Simulation summary

compound, system, method, remark, average effective coordination number of La, mean interatomic distance from La to its bonded neighbors [Å], average effective coordination number of Hf, mean interatomic distance from Hf to its bonded neighbors [Å], average effective coordination number of O, mean interatomic distance from O to its bonded neighbors [Å]
"tetragonal (P42/nmc) HfO2 with La on 12.5% of the cation sites and compensating vacancies on 3.12% of the O sites, with the dopants filling adjacent cation planes in turn, normal to the polar phase's a axis", "stress-free, Hf28La4O62 cell", r2SCAN+rVV10, "the tetragonal cell is distorted, and is tetragonal only on average", 7.3, 2.436, 6.6, 2.134, 3.3, 2.149